Calculated properties

At the r2SCAN level, Al$_4$Au$_3$Y$_2$Zn [P-4m2] shows a wavelength of the dip in R(λ) of 410 nm and a reflectivity at the bottom of the spectral dip of 41 %.

At the r2SCAN+rVV10 level, BaLa5S6 [C2/m] shows a wavelength of the dip in R(λ) of 390 nm and a reflectivity at the bottom of the spectral dip of 5 %.